[PBEsol] CsKAg2O4 (C2, No. 5): bulk elastic modulus = 23 GPa
[PBEsol] CdZn4STe4 (Imm2, No. 44): bulk elastic modulus = 52 GPa
[PBEsol] CuAg (Pmmn): bulk elastic modulus = 135 GPa
[Stillinger-Weber (force field)] Hg7S4Se3 (R3m, No. 160): bulk elastic modulus = 61 GPa
[PBEsol] Nb4Rh4BiSb3 (P-43m, No. 215): bulk elastic modulus = 161 GPa
[PBEsol] TiNbAl (P63/mmc): bulk elastic modulus = 147 GPa
[PET-MAD-S 1.6 (machine-learned potential)] MgScTa (P3m1, No. 156): bulk elastic modulus = 72 GPa
[PBEsol] Ti3Co2Cu (P-3m1): bulk elastic modulus = 174 GPa
[PBEsol] PtTiCu2 (Cmmm, No. 65): bulk elastic modulus = 186 GPa
[PBEsol] MgZrPtAg (F-43m, No. 216): bulk elastic modulus = 134 GPa
[PET-OMat-S (machine-learned potential)] Hf2ZrAl6 (P6/mmm, No. 191): bulk elastic modulus = 109 GPa
[rigid-ion Morse (force field)] Ni2SnO4 (Fd-3m, No. 227) (remark: not the ground state): bulk elastic modulus = 162 GPa
[PBEsol] HfNb2Mo (P4/mmm, No. 123): bulk elastic modulus = 170 GPa
[r2SCAN] BeCd2S2Se (I-4m2, No. 119): bulk elastic modulus = 67 GPa
[PBEsol] La2PtGe (Amm2, No. 38): bulk elastic modulus = 77 GPa
[PET-OMAD-S (machine-learned potential)] Ru4HfSi3 (Im-3m): bulk elastic modulus = 246 GPa
[PBEsol] Cr5Pt (Cmmm, No. 65) (remark: doubtful): bulk elastic modulus = 204 GPa
[SevenNet-0 (machine-learned potential)] TaNbWCu (P4mm, No. 99): bulk elastic modulus = 186 GPa
[rev-vdW-DF2] Mg2Al2S3Te2 (P-3m1, No. 164): bulk elastic modulus = 36 GPa
[PBEsol] LuNbS4 (C2/c): bulk elastic modulus = 84 GPa
[PET-MAD-S 1.6+D3(BJ) (machine-learned potential)] FrBrCl (C2/m, No. 12): bulk elastic modulus = 19 GPa
[PBEsol] Sc3Ir2Ga (P4/mmm): bulk elastic modulus = 134 GPa
[MACE-MPA-0 (machine-learned potential)] Rb2MnCl5Br (I4mm, No. 107): bulk elastic modulus = 12 GPa
[PBEsol] Mo3Ag (Immm, No. 71): bulk elastic modulus = 231 GPa